We ran LAK on the zinc telluride ZnTe (external pressure of 0.5 GPa) and found that its hole mass (harmonic mean over directions) is 0.236 m_e. Measurements on ZnTe (F-43m) at ambient pressure find a hole mass of 0.6 m_e (300 K).
We ran mBJ on antiperovskite AuK3O ((001) biaxial strain, ε = -1%) (remark: doubtful) and found that its hole mass (harmonic mean over directions) is 2.165 m_e.
When LiRhO2 (R-3m) is calculated with PBEsol (remark: doubtful), the hole mass (harmonic mean over directions) is 5.800 m_e.
We ran GFN1-xTB (tight binding) on zinc-blende BP (#216) (+1.6% uniaxial deformation along [001]) and found that its hole mass (harmonic mean over directions) is 0.235 m_e, its energy relative to the unstrained cell is 2.490 meV/atom and its uniaxial stress, positive in tension is 4.194 GPa.
When the yttrium scandium indium nitride YScIn2N4 (#99) is calculated with LDA (remark: doubtful), the hole mass (harmonic mean over directions) is 0.730 m_e.
When cubic ZnKF3 is calculated with PBE (remark: doubtful), the hole mass (harmonic mean over directions) is 1.184 m_e.
When zinc-blende ZnS (external pressure of 5 GPa) is calculated with revPBE+D3(BJ), the hole mass (harmonic mean over directions) is 0.380 m_e. In the lab, ZnS (zincblende, F-43m) at ambient pressure shows a hole mass of 0.59 m_e (300 K).
When GeSiC2 (#160) ((0001) biaxial strain, ε = +1.6%) is calculated with SCAN, the hole mass (harmonic mean over directions) is 0.362 m_e, the energy relative to the unstrained cell is 8.559 meV/atom and the mean in-plane stress, positive in tension is 7.750 GPa.
We ran PBEsol on the cadmium zinc oxide CdZn3O4 (#215) (in the MgZn3O4 lattice) (remark: doubtful: the gap is so narrow that the bands may be inverted) and found that its hole mass (harmonic mean over directions) is 0.211 m_e.
We ran PBE on antifluorite Li2Se (Fm-3m) (+1.6% uniaxial strain along [001]) and found that its hole mass (harmonic mean over directions) is 0.589 m_e, its energy relative to the unstrained cell is 0.836 meV/atom and its uniaxial stress, positive in tension is 0.945 GPa.
We ran PBE on cubic AlP (+2% uniaxial deformation along [001]) and found that its hole mass (harmonic mean over directions) is 0.344 m_e, its energy relative to the unstrained cell is 2.252 meV/atom and its uniaxial stress, positive in tension is 1.781 GPa.
We ran WC on the lithium barium arsenide LiBaAs (#187) (external pressure of 1.5 GPa) and found that its hole mass (harmonic mean over directions) is 0.123 m_e.
When Sc2GaN3 (I4/mmm) is calculated with PBE, the hole mass (harmonic mean over directions) is 0.346 m_e.
When rhombohedral GeTe is calculated with PBE, the hole mass (harmonic mean over directions) is 0.231 m_e. Experimentally, it has a hole mass of 0.3 m_e (2e+20 carriers per cm³, density-of-states).
We ran PW91 on the cadmium telluride CdTe ((001) biaxial strain, ε = +2.4%) and found that its hole mass (harmonic mean over directions) is 0.130 m_e. Measurements on unstrained CdTe (zincblende, F-43m) find a hole mass of 0.66 m_e.
We ran r2SCAN on cristobalite-type BPO4 (I-4) (+1% biaxial strain in the (100) plane) and found that its hole mass (harmonic mean over directions) is 3.728 m_e, its energy relative to the unstrained cell is 0.949 meV/atom and its mean in-plane stress, positive in tension is 2.130 GPa.
We ran PBE+D3(BJ) on wurtzite AlN (P63mc) (+1% biaxial strain in the (10-10) plane) and found that its hole mass (harmonic mean over directions) is 0.661 m_e, its energy relative to the unstrained cell is 2.556 meV/atom and its mean in-plane stress, positive in tension is 3.907 GPa.
We ran GLLB-SC on HgMgS2 (R3m) and found that its hole mass (harmonic mean over directions) is 0.392 m_e.
When perovskite KMgF3 (Pm-3m) (at 9 GPa) is calculated with PW91 (remark: doubtful), the hole mass (harmonic mean over directions) is 2.362 m_e.
We ran PBE on AlGaBP3 (#156) and found that its hole mass (harmonic mean over directions) is 0.280 m_e.
When Ga2AlN3 (I-4m2) is calculated with LDA, the hole mass (harmonic mean over directions) is 0.478 m_e.
We ran LDA on the magnesium zinc selenide MgZnSe2 (#156) and found that its hole mass (harmonic mean over directions) is 0.326 m_e.
We ran PBE+D3 on rock-salt LiI ((001) biaxial strain, ε = -0.75%) and found that its hole mass (harmonic mean over directions) is 0.683 m_e, its energy relative to the unstrained cell is 0.456 meV/atom and its mean in-plane stress, positive in tension is -0.375 GPa.
When antifluorite Na2S (external pressure of 4 GPa) is calculated with PBEsol (remark: doubtful), the hole mass (harmonic mean over directions) is 0.945 m_e.
We ran SCAN on CdMgGe2O6 (#146) and found that its hole mass (harmonic mean over directions) is 2.116 m_e.
When the gallium arsenide GaAs (external pressure of 2 GPa) is calculated with r²SCAN+rVV10, the hole mass (harmonic mean over directions) is 0.134 m_e. In the lab, GaAs (zinc blende, F-43m) at ambient pressure shows a hole mass of 0.5 m_e.
We ran r2SCAN on the aluminum scandium indium nitride AlScIn2N4 (#119) and found that its hole mass (harmonic mean over directions) is 0.837 m_e.
We ran r2SCAN on the aluminum arsenide AlAs (-1.2% uniaxial deformation along [110]) and found that its hole mass (harmonic mean over directions) is 0.287 m_e, its energy relative to the unstrained cell is 1.281 meV/atom and its uniaxial stress, positive in tension is -1.465 GPa.
When the gallium aluminum nitride GaAl3N4 (#121) is calculated with PBEsol (remark: doubtful), the hole mass (harmonic mean over directions) is 0.610 m_e.
We ran GLLB-SC on K3IO (#221) and found that its hole mass (harmonic mean over directions) is 2.038 m_e.
When zinc-blende SiC (+1.6% uniaxial deformation along [110]) is calculated with LDA, the hole mass (harmonic mean over directions) is 0.501 m_e, the energy relative to the unstrained cell is 3.653 meV/atom and the uniaxial stress, positive in tension is 7.198 GPa. In the lab, unstrained SiC (3C, F-43m) shows a hole mass of 0.45 m_e.
When rutile MgF2 (+2% strain along [001], no Poisson relaxation) is calculated with LAK, the hole mass (harmonic mean over directions) is 2.943 m_e, the energy relative to the unstrained cell is 2.341 meV/atom and the uniaxial stress, positive in tension is 4.170 GPa.